Computed values

| crystal | space group | case | theory | remark | result |
|---|---|---|---|---|---|
| Al$_{2}$Se$_{3}$S$_{2}$ | No. 8 | +2% uniaxial deformation along [010] | GGA-PBEsol | - | electron band mass 0.64 m0 |
| Li$_{3}$NbO$_{4}$ (trilithium niobate) | No. 13 | - | SOGGA11 | doubtful: it includes the strain energy of another functional's geometry | formation energy from the elements -2.23 eV/atom |
| MgHf$_{2}$Pt$_{4}$Zn | No. 166 | -1.2% uniaxial deformation along [0001] | HSE | - | theoretical E$_{g}$ 0.00 eV |
| Fe6PbSi | R-3m | - | GGA-PBEsol | - | net magnetic moment μ 1.38 μB/atom |
| AlIn2Sb3 | Imm2 | - | HSE | - | theoretical E$_{g}$ 0.00 eV |
| SrCuBi | No. 129 | - | HSE | - | theoretical E$_{g}$ 0.00 eV |
| C$_{4}$H$_{4}$N$_{2}$O$_{3}$ | No. 2 | - | HSE06+D3 | - | theoretical E$_{g}$ 3.81 eV |
| Sr$_{2}$IrPt$_{3}$Al$_{4}$ | No. 115 | - | GGA-PBEsol | - | N(E) within ~0.2 eV of E$_{F}$ 0.428 states/eV per atom; VRH shear modulus G 41.00 GPa; Young's modulus (Voigt–Reuss–Hill average) 109.6 GPa; elastic stiffness constant C$_{11}$ 159.8 GPa; elastic stiffness constant C$_{12}$ 82.76 GPa; elastic stiffness constant C$_{13}$ 91.48 GPa |
| MgZr$_{8}$ | No. 191 | - | MACE-MPA-0 (machine-learned potential) | without LO-TO splitting | maximum zone-center phonon frequency (no LO-TO splitting) 201 cm^-1 |
| Cu2STe | I-42d | - | MACE-MPA-0 (machine-learned potential) | - | VRH shear modulus G 10.09 GPa; Young's modulus (Voigt–Reuss–Hill average) 28.65 GPa; elastic stiffness constant C$_{11}$ 64.13 GPa; elastic stiffness constant C$_{12}$ 56.22 GPa; elastic stiffness constant C$_{13}$ 56.52 GPa; elastic stiffness constant C$_{33}$ 68.32 GPa |
| Mn$_{5}$Ni | No. 38 | +1% uniaxial deformation along [010] | r²SCAN | - | N(E) within ~0.2 eV of E$_{F}$ 1.258 states/eV per atom; strain-induced change in total energy 0.857 meV/atom; σ (uniaxial, tension positive) 2.850 GPa |
| Li2CaMgBr6 | R3 | - | HSE | - | electron band mass 0.34 m0 |
| Mg6NAsBi2 | Fm-3m | - | HSE | - | theoretical E$_{g}$ 0.77 eV |
| CuAlGaTe4 | P222 | - | SevenNet-0 (machine-learned potential) | - | bulk modulus B 31 GPa |
| InSiTe$_{3}$ | No. 162 | biaxial ε$_{∥}$ = +0.5%, (0001) plane | HSE06+D3 | - | (0001) out-of-plane strain -0.221 % |
| 1T-platinum disulphide | No. 164 | - | DD-r²SCANH | - | theoretical E$_{g}$^dir 1.460 eV |